DFT results

monolayer of NbOBr<sub>2</sub> isostructural with NbOI<sub>2</sub>, +2% along the halogen-bridged axis, metal-oxygen chain axis held at its value, relaxed from the polar configuration; r2SCAN+rVV10 (remark: not checked against measurements); lattice constant along the metal-oxygen chain axis: 3.869 Å; lattice constant along the halogen-bridged axis: 7.139 Å; thickness between its outer atomic planes: 4.18 Å; metal dimerization (long minus short metal-metal distance across the halogen bridges): 1.049 Å; in-plane 2D polarization: 126 pC/m; effective charge of a metal atom over its polar displacement: 9.8 e